Computed values

According to PBEsol ΔSCF on r2SCAN+rVV10 geometries, a C atom (in C9H24HfN3; bonded to 3 H and N; one of 3 alike) of the adsorbed product of the step Si-H* + Hf(NEtMe)4 → Si-Hf(NEtMe)3* + HNEtMe on Si(100)-(2×1), with one H on each dimer atom (coverage 0.85 per nm²) (remark: its lab check passed, but had no case like this; the product may have lower forms) has a C 1s binding energy (referenced to the vacuum level of the adsorbate-free surface, calibrated to one measured line) of 290.29 eV.
At the transition-state theory on HSE06-D3(BJ)//r2SCAN+rVV10 level, the reaction N-H* + Ru(tmm)(CO)3 → N-Ru(CO)3(tmm·H)* (Ru(tmm)(CO)3 = tricarbonyl(trimethylenemethane)ruthenium) at a full inhibitor layer of acetic acid (bound by AcOH + NH2* → C2H3O2* + NH3; 4.3 per nm²) on amorphous Si3N4 with 4.3×10¹⁴ cm⁻² NH2 and 4.3×10¹⁴ cm⁻² NH (10 Pa gas pressure, 1.16 nm² cell) (remark: not checked against measurements; its edge-sharing tetrahedra may be unusually reactive; one patch of a glass that a learned potential made; other bonds change too; the product can fall back, so it assumes a further step that takes 1 s; the slab has a lower form; with estimated vibrations) shows a log10 of the net rate per site in s⁻¹ at 150 °C, ignoring competing reactions of -26.8, a log10 of the net rate per site in s⁻¹ at 250 °C, ignoring competing reactions of -24.2 and a log10 of the net rate per site in s⁻¹ at 350 °C, ignoring competing reactions of -22.5.
At the PBEsol on HSE06 geometries level, Fe on Zr's site in monoclinic ZrO2 (P21/c) (charge 0, spin 2, about C1 symmetry, nucleus: O with 1 Fe at 2.03 Å and 2 Zr at 2.08 to 2.14 Å, 2.03 Å from the atom with the most spin) (remark: the ground state is unsure) shows an isotropic hyperfine parameter a for ¹⁷O of -18.0 MHz, an anisotropic ¹⁷O hyperfine coupling constant b (A∥ = a + 2b) of -3.47 MHz, a ¹⁷O quadrupole coupling constant of -2.45 MHz and a Voronoi atomic spin population ρ of 0.194 electrons.
According to DFT-PBEsol, monoclinic HfO2, space group P21/c, doped with calcium (3.12% of cation sites) and containing 1.56% compensating oxygen vacancies (+1% biaxial strain relative to the polar phase's (001) plane, lowest-energy orientation for this phase, one Hf31CaO63 SQS cell) (remark: not checked against measurements) has an average clamped static dielectric constant of 18.7, an out-of-plane static permittivity at fixed strain, long axis along the film normal and twofold axis in plane of 15.7, a mean optical dielectric constant of 4.90, an ε_min^S (static, smallest principal value) of 15.4, an intermediate principal clamped static permittivity ε^S of 20.3 and a largest eigenvalue of the static dielectric tensor at fixed strain of 20.5.
At the transition-state theory on optB88-vdW//r2SCAN+rVV10 level, RuO4 adsorbed on a full inhibitor layer of 1,2,4-triazole (bound by triazole + OH* → C2H2N3* + H2O; 3.4 per nm²) on amorphous SiO2 with 4.1 OH per nm² (1.45 nm² cell, gas at 10 Pa) (remark: not checked against measurements; one patch of a glass that a learned potential made; the slab has a lower form; with estimated vibrations) shows a base-10 logarithm of the equilibrium fractional coverage of the intact adsorbate at 250 °C, without reactions of -7.1.
According to rev-vdW-DF2//r2SCAN+rVV10, O adsorbed on clean Cu(111), coverage 9.1 nm⁻² (0.66 nm² slab cell) (remark: a rebuilt layer, which a real surface needn't reach; r2SCAN+rVV10 missed its lab check on level shifts) has a Φ of 4.99 eV and a Δφ vs. the unmodified surface of -0.07 eV.
At the rev-vdW-DF2 level, an ordered monolayer of the phosphonic acid C2H7O3P (R-PO(OH)2 → RPO3H* + ½ H2, R = ethyl) on bare Co(0001) (3.81 molecules per nm², 1 per cell) shows a mean number of adsorbate–substrate bonds of 3 per molecule and an average adsorbate–substrate bond length d(O–Co) of 2.12 Å.
At the DFT-r2SCAN level, Si substituting for Rh at the coincidence interface of RhAl(110) with O-terminated α-quartz SiO2(0001) (one solute atom per 1.25 nm², matched at 10:6 surface cells, rotated by 0°, SiO2 strained by 0.9% and -1.1%) (remark: this method missed its lab check; an idealized interface, with no sites tried inside the SiO2; the partner has distorted; the conductor would break within itself first; the fracture surfaces are metastable; the bare oxygen-rich face may have a lower form) shows a Rice-Wang ΔW_sep per solute, solute retained on the cleaved RhAl surface (< 0 embrittling) of 1.31 eV and a W_sep(segregated) − W_sep(clean) per unit area, solute on the RhAl fracture surface of 0.17 J/m^2.